When the (110) facet of tetragonal La2Sr (I4/mmm) (t_film = 10.6 Å) is calculated with r2SCAN meta-GGA, the density of states within about 0.2 eV of the Fermi energy is 1.504 states/eV per atom. When the (110) facet of cubic LiNi2Si (Fm-3m) (t_film = 3.9 Å) is calculated with DFT (PBEsol), the density of states within about 0.2 eV of the Fermi energy is 0.351 states/eV per atom. We ran r2SCAN meta-GGA on the (010) facet of orthorhombic Hf3In2PdPt2Zn (Amm2) (t_film = 12.9 Å) and found that its density of states within about 0.2 eV of the Fermi energy is 0.607 states/eV per atom. We ran DFT (PBEsol) on the (010) facet of orthorhombic Ge2Si2Ti5W (Cmmm) (t_film = 4.4 Å) and found that its density of states within about 0.2 eV of the Fermi energy is 0.778 states/eV per atom. When the (100) surface of LaYBi (P4/nmm) (6.9 Å film) is calculated with HSE06 hybrid DFT, the density of states within about 0.2 eV of the Fermi energy is 1.053 states/eV per atom. When the (110) facet of tetragonal MoPdV2 (P4/mmm) (t_film = 10.8 Å) is calculated with vdW-DF3-opt2, the density of states within about 0.2 eV of the Fermi energy is 1.093 states/eV per atom. When the (11-20) surface of Pd3Ge4 (R-3m) (5.9 Å film) is calculated with r2SCAN meta-GGA, the density of states within about 0.2 eV of the Fermi energy is 0.390 states/eV per atom. We ran DFT-LDA on the (001) facet of monoclinic AgInTi (C2/m) (t_film = 9.6 Å) (remark: doubtful: a label or description may not fit the structure that was computed) and found that its density of states within about 0.2 eV of the Fermi energy is 0.979 states/eV per atom, its spin polarization near E_F is -6.95 % and its largest local magnetic moment (spin contribution) is 0.847 μ_B. When the (010) facet of orthorhombic PdPt4Zr (Cmcm) (t_film = 5.9 Å) is calculated with TASK, the density of states within about 0.2 eV of the Fermi energy is 0.700 states/eV per atom. When tetragonal GePd2 (I4/mmm) is calculated with sX-LDA, the density of states within about 0.2 eV of the Fermi energy is 0.361 states/eV per atom and the average Fermi velocity is 8.401 10⁵ m/s. We ran DFT (PBEsol) on the (11-20) facet of rhombohedral AlCoTi2 (R3m) (t_film = 5.7 Å) and found that its density of states within about 0.2 eV of the Fermi energy is 1.188 states/eV per atom, its spin polarization near E_F is 11.71 % and its largest local magnetic moment (spin contribution) is 0.698 μ_B. We ran r2SCAN+D3(BJ) on an atomically thin sheet of rhombohedral SbTe2Ti2 (R-3m) (number of layers: 1) and found that its density of states within about 0.2 eV of the Fermi energy is 0.590 states/eV per atom. We ran vdW-DF-cx on the (001) surface of Ru4Ni (Immm) (13.1 Å film) and found that its density of states within about 0.2 eV of the Fermi energy is 1.146 states/eV per atom. When the (001) surface of PtPd4Cu4 (I4/mmm) (7.4 Å film) is calculated with HSE06 hybrid DFT (remark: doubtful), the density of states within about 0.2 eV of the Fermi energy is 0.322 states/eV per atom. When TiNi2CuAl2 (Amm2) is calculated with HSE06 hybrid DFT, the density of states within about 0.2 eV of the Fermi energy is 0.469 states/eV per atom. We ran optPBE-vdW on the (110) surface of Co8Si (I4/mmm) (20.8 Å film) and found that its density of states within about 0.2 eV of the Fermi energy is 1.200 states/eV per atom, its spin polarization near E_F is -63.18 % and its largest local magnetic moment (spin contribution) is 1.637 μ_B. When the (10-10) surface of Sc3RhAl3Si2 (P-62m) (22.8 Å film) is calculated with r2SCAN+rVV10, the density of states within about 0.2 eV of the Fermi energy is 0.345 states/eV per atom. We ran DFT (PBEsol) on the (11-20) surface of SrMgAu2Zn2 (P-3m1) (9.0 Å film) and found that its density of states within about 0.2 eV of the Fermi energy is 0.454 states/eV per atom. When the (100) facet of orthorhombic yttrium nickelate (t_film = 8.2 Å) is calculated with r2SCAN+rVV10, the density of states within about 0.2 eV of the Fermi energy is 0.126 states/eV per atom, the spin polarization near E_F is 87.13 % and the largest local magnetic moment (spin contribution) is 0.958 μ_B. When the (010) facet of orthorhombic Pd2S2Y7 (Imm2) (t_film = 7.4 Å) is calculated with r2SCAN+SOC, the density of states within about 0.2 eV of the Fermi energy is 1.163 states/eV per atom. We ran HSE06 hybrid DFT on the (001) facet of tetragonal Pt8Te (I4/mmm) (t_film = 5.9 Å) and found that its density of states within about 0.2 eV of the Fermi energy is 0.647 states/eV per atom. When a (11-20) slab of KS2Yb (~8 Å thick, outermost K replaced by Na) is calculated with DFT (PBEsol) (remark: 4f levels left out), the density of states within about 0.2 eV of the Fermi energy is 3.257 states/eV per atom. When a (100) film of AuCu2Zn (about 8 Å thick, with Hg for the outermost Au) is calculated with vdW-DF-cx (remark: doubtful), the density of states within about 0.2 eV of the Fermi energy is 0.264 states/eV per atom. We ran DFT (PBEsol) on the (001) surface of Zr2NiCu (P21/m) (11.9 Å film) and found that its density of states within about 0.2 eV of the Fermi energy is 1.061 states/eV per atom.